DFT results

## Sc₅TiAs₆ [C2/m]
DFT (PBEsol) results
formation energy: -1.33 eV per atom

## HfSn2Se6 [R-3], sheet, 2 layers
r²SCAN+D3(BJ) results
ionization energy: 6.42 eV

## HfZrMo₄O₁₆ [Pm]
DFT (PBEsol) results
electron effective mass: 0.88 electron masses

## Na2GaBO4 [I-4]
HSE06 hybrid DFT results
volume: 10.7 Å³ per atom

## Ba2SeTe [R-3m], (11-20) surface, 19.0 Å film
vdW-DF3-opt2 results
remark: doubtful: it includes the strain energy of another functional's geometry
surface energy: 0.67 J/m²

## WOF₃, substitutional Ta on the W site in a sheet, site fraction 1/4
r2SCAN meta-GGA results
density of states within about 0.4 eV of the Fermi level: 0.366 states/eV per atom

## ZrBrCl, neutral antisite Br on the Cl sublattice in a sheet, 36-site supercell, all Δμ = 0 relative to the elemental phases
HSE06 hybrid DFT results
remark: doubtful: it includes the strain energy of another functional's geometry
formation energy: 0.37 eV

## Fe₅B₂Si [I4/mcm], substitutional Ag on the Si site, site fraction 1/4
r²SCAN+rVV10 results
remark: doubtful: it includes the strain energy of another functional's geometry
substitution energy: 3.48 eV

## Mg2ZrRh [C2/m], neutral Rh vacancy, 32-atom cell
HSEsol results
density of states within about 0.4 eV of the Fermi level: 0.455 states/eV per atom

## Ba2LaRuO6 [R-3], Ca substituting for Ba, 1 in 6
r2SCAN meta-GGA results
remark: not the ground state
calculated widest gap near the Fermi level: 1.034 eV
calculated gap between filled and empty levels: 1.034 eV

## Hf₂SnGeO₈ [Pmmm], neutral vacant Ge site, 48-site supercell, all Δμ = 0 relative to the elemental phases
HSE06 hybrid DFT results
formation energy: 10.35 eV

## ordered Ge₂.₅Si₄.₅C [Pm], neutral antisite Si on the Ge sublattice (next to 2 Ge and 2 Si), 32-atom simulation cell
SCAN0 results
remark: doubtful
calculated widest gap near the Fermi level: 0.546 eV
calculated gap between filled and empty levels: 0.546 eV

## MnPt₅Ni₆ [Cmmm], (010) face, thickness t = 16.8 Å
r2SCAN meta-GGA results
remark: doubtful
work function: 5.13 eV

## ordered Hg₀.₅Zn₀.₅Te [Pna2₁], (100) face, thickness t = 7.7 Å
HSE06 hybrid DFT results
ionization energy: 5.57 eV

## SrAg₂Bi₂ [P4/nmm], (100) face, thickness t = 9.5 Å
r2SCAN meta-GGA results
surface energy: 0.55 J/m²

## BaLaCuS₂Se [Cmcm]
optB88-vdW results
calculated widest gap near the Fermi level: 1.376 eV
calculated gap between filled and empty levels: 1.376 eV